First-principles data

We ran r2SCAN+rVV10 on AgCuHgGeTe4 [I-4] and found that its average volume per atom is 29.8 Å³/atom.